DFT results

| Crystal | System | Functional | Remark | Result |
|---|---|---|---|---|
| (-111) facet of monoclinic HfO2 hydroxylated to 2.3 terminal and 2.3 bridging OH sites per nm² | band of the Hf-O stretch of OH bonded to Hf (one mode per cell) at the reacting site before the step O-H* + Hf(OMe)4 → O-Hf(OMe)3* + MeOH, 1.3 nm² per periodic cell | PBEsol | not checked against measurements; less sure, as it couples to atoms that were held | IR band intensity per simulation cell (electric field along the surface normal) 22 km/mol |
| bare silicon (001) surface with a 2×1 reconstruction | band of the twist of SiH2 bonded to two Si (mixed with the motion of the slab's own bonds; one mode per cell) at the reacting site after the step SiH2(g) → SiH2* (at the two atoms of one dimer (bare Si and bare Si)), 2.4 nm² per periodic cell | PBEsol | not checked against measurements; the product may have lower forms; rough, from few k-points | total in-plane IR intensity per cell (both components added) 2.4 km/mol |
| α-cristobalite SiO2(101) with 4.9 single silanols per nm² | band of the Si-O stretch of OH bonded to Hf and Si (mixed with the motion of the slab's own bonds; one mode per cell) at the reacting site after the step Hf-O-H* + SiCl4 → Hf-O-SiCl3* + HCl (earlier: HfCl4 binds at O-H and loses Cl as HCl, then H2O replaces the grafted group's Cl with OH, releasing HCl (three times)), 1.6 nm² cell | rev-vdW-DF2 | not checked against measurements; the product may have lower forms | IR band intensity per simulation cell (electric field along the surface normal) 51 km/mol |
| clean Si0.25Ge0.75(001)-2×1 | band of the rock of GeH3 bonded to Si (mixed with the motion of the slab's own bonds; 2 modes per cell) at the reacting site after the step GeH4(g) → GeH3* + H* (at the two atoms of one dimer (bare Si and bare Si)), 2.5 nm² per periodic cell | r2SCAN+rVV10 | not checked against measurements; this method's intensities are noisy on Si and Ge, and weak ones by twofold or more; the product may have lower forms | IR band intensity per simulation cell (electric field along the surface normal) 0.7 km/mol |
| NH2/H-terminated AlN(10-10) (one NH2 on each surface Al, one H on each surface N) | band of the N-H stretch of hydrogen-bonded NH bonded to Al and Hf (one mode per cell) at the reacting site after the step N-H* + HfCl4 → N-HfCl3* + HCl, 0.9 nm² per periodic cell | rev-vdW-DF2 | not checked against measurements; the product may have lower forms | IR band intensity per simulation cell (electric field along the surface normal) 15 km/mol |
| hydroxylated α-Al2O3(0001) with a bridging OH density of 15.3 nm⁻² | band of the O-H stretch of hydrogen-bonded OH bonded to two Al (one mode per cell) at the reacting site before the step O-MoF5* + H2O → O-MoF4(OH)* + HF (earlier: MoF6 binds at O-H and loses F as HF), 1.4 nm² per periodic cell | rev-vdW-DF2 | not checked against measurements | IR band intensity per simulation cell (electric field along the surface normal) 49 km/mol |
| (0001)-oriented β-Si3N4 with 6.0 NH2 and 6.0 NH surface species per nm² | band of the rock of CH3 bonded to C (the 2nd highest in wavenumber of 3 such; 2 modes per cell) at the reacting site after the step N-H* + Hf(NEtMe)4 → N-Hf(NEtMe)3* + HNEtMe, 1.5 nm² per periodic cell | PBEsol | not checked against measurements; the product may have lower forms | IR band intensity per simulation cell (electric field along the surface normal) 1.9 km/mol |
| 4H-SiC(0001) covered with hydrogen except at the reacting site | band of the Si-H stretch of SiH bonded to three C (one mode per cell) at the reacting site before the step Cl* + H* → HCl(g) (at two neighbouring top atoms (Si-Cl and Si-H)), 1.0 nm² per periodic cell | PBEsol | not checked against measurements | IR band intensity per simulation cell (electric field along the surface normal) 8.9 km/mol |
| hydroxylated (10-10) face of wurtzite-phase ZnO with singly coordinated OH at 3.0 nm⁻², bridging OH at 3.0 nm⁻² and molecular H2O at 3.0 nm⁻² | band of the O-H stretch of hydrogen-bonded OH bonded to three Zn (4 modes per cell), 1.3 nm² per periodic cell | r2SCAN+rVV10 | not checked against measurements | IR band intensity per simulation cell (electric field along the surface normal) 450 km/mol |
| Si0.5Ge0.5(100)-(2×1), with one H on each dimer atom | band of the antisymmetric C-H stretch of CH3 bonded to Si (6 modes per cell) at the reacting site after the step Si-H* + SiMe3(NMe2) → Si-SiMe3* + HNMe2, 1.2 nm² cell | PBEsol | not checked against measurements; one random arrangement of the alloy; the product may have lower forms; rough, from few k-points | total in-plane IR intensity per cell (both components added) 18 km/mol |
| 2×1-reconstructed (100) face of germanium with each row consisting of identically oriented OH–Ge–Ge–H dimers | band of the antisymmetric C-H stretch of CH3 bonded to N (the higher in wavenumber of 2 such; 3 modes per cell) at the reacting site after the step O-H* + Hf(NMe2)4 → O-Hf(NMe2)3* + HNMe2, 1.3 nm² per periodic cell | PBEsol | not checked against measurements; the product may have lower forms; rough, from few k-points | total in-plane IR intensity per cell (both components added) 45 km/mol |
| clean Ru(0001) surface | band of the symmetric N-C stretch of CH3 bonded to N (mixed with the rock of CH3 bonded to N; 4 modes per cell) at the reacting site after the step Hf(NMe2)4 → Hf(NMe2)3* + NMe2*, 1.0 nm² per periodic cell | r2SCAN+rVV10 | not checked against measurements; the product may have lower forms | IR band intensity per simulation cell (electric field along the surface normal) 47 km/mol |